Computed values

Ba1 In1 Pt2 in #166, (11-20) slab, 9.3 Å film / AM05 / work function 3.13 eV
Ir1 La1 Sn3 in #107, (100) slab, 11.9 Å film / rVV10 / work function 4.12 eV
Ag2 Ba4 N1 in #11, (010) slab, 11.5 Å film / HSE06 hybrid DFT (remark: doubtful: the cells may differ in a second way, such as a distortion that only some of them made, so their differences needn't come from the stated change) / work function 2.17 eV
Pt1 Rh2 in #164, (0001) slab, 6.6 Å film / DFT (PBEsol) / work function 5.26 eV
Ge1 Ni1 Pt5 Si2 in #38, (010) slab, 17.3 Å film / HISS (remark: doubtful) / work function 5.10 eV
Hf2 In3 Zr1, (010)-oriented slab, about 13 Å thick ({110} on the underlying tetragonal axes) / HSEsol+SOC / work function 4.06 eV
Ba4 La1 O5 in #79, (100) slab, 8.5 Å film / r2SCAN meta-GGA / work function 2.43 eV
Ir1 Ta1 Zn2 in #119, (100) slab, 4.2 Å film / r2SCAN+D3(BJ)+SOC / work function 4.16 eV
Ag2 Au3 In4 in #156, (11-20) slab, 9.0 Å film / r2SCAN meta-GGA / work function 4.38 eV
Ir2 Rh1 in #71, (001) slab, 4.0 Å film / DFT-LDA / work function 4.91 eV
Cr4 V5 Zn1 in #123, (110) slab, 8.2 Å film / HSE06 hybrid DFT / work function 4.89 eV
Ge2 La2 Sc1 in #127, (100) slab, 7.5 Å film / DFT-LDA / work function 2.76 eV